First-principles data

NiCuAl(010) surface (No. 63), 5.9 Å thick | HSE06 (remark: doubtful) | density of states within about 0.2 eV of the Fermi energy 0.330 states/eV per atom
MgIrZn2 (I4/mmm), (100) surface, 5.7 Å film | r²SCAN+SOC (remark: doubtful) | density of states within about 0.2 eV of the Fermi energy 0.430 states/eV per atom
LaRuSi2 (No. 11) | HSE06 | density of states within about 0.2 eV of the Fermi energy 0.317 states/eV per atom
YPtAg(010) surface (No. 63), 19.0 Å thick | BEEF-vdW | density of states within about 0.2 eV of the Fermi energy 0.452 states/eV per atom